Computed values

crystal, symmetry, system, method, remark, result
BaSb2, #12, -, PBE, -, lattice constant a 9.279 Å; lattice constant b 4.967 Å; lattice constant c 4.882 Å; density 5.630 g/cm³; mean distance to the nearest neighbour 3.227 Å; β of the conventional cell 93.37 °
LiCuBr2, Pmn21, "Cd substituting for Cu, 25% Cd", PBE0, "doubtful: the moment doesn't fit the electron count, so bands are partly filled on this k-mesh", calculated widest gap near the Fermi level 1.089 eV; calculated gap between filled and empty levels 0.000 eV; net spin moment of the cell 0.750 μB; largest spin moment on one atom 0.249 μB
ordered In0.75Al0.25As, #8, -, PBEsol, -, calculated smallest direct gap 0.275 eV
MgZnSn2O6, #146, "In_Sn (site 2 of 2), 1 in 8", PBE, -, lattice constant a 5.356 Å; lattice constant c 14.29 Å; mean distance from the doped site to its 6 nearest neighbours 2.207 Å; change in volume per atom 0.150 %